Ti₃Zr₄HfSi₈ [No. 6]; rSCAN; computed band gap Eg: 0.0 eV
Sn₂TiS₃Se₃, free-standing 2D crystal; PBEsol; computed band gap Eg: 0.0 eV